* CdAl$_4$As$_4$Se (R3m): Boltzmann equation in r²SCAN r2SCAN BTE coherent share of κ$_{lat}$ at 300 K 0.64 %, lattice thermal conductivity anisotropy ratio κ$_{max}$/κ$_{min}$ at 300 K (BTE, r2SCAN) 3.84, lowest principal lattice thermal conductivity at 300 K from the phonon Boltzmann equation with r2SCAN force constants 5.53 W m-1 K-1, average relative linewidth ⟨Γ/ω⟩ at 300 K from the r2SCAN phonon Boltzmann equation 0.62 %, mean phonon thermal conductivity at 300 K calculated with the r2SCAN functional 16.0 W m-1 K-1
* Ga2TeSe2 (I41md): G0W0 with spin-orbit coupling calculated band gap 2.8 eV
* Nd2O2(CO3) (Cmcm): HSE largest principal value of the lattice thermal conductivity tensor at 300 K (HSE06, phonon BTE) 3.63 W m-1 K-1
* SrPd2Sn2 (P21/m), (11-2) surface: r²SCAN (remark: perhaps lowered by a distortion) surface energy per unit area 0.8 J/m^2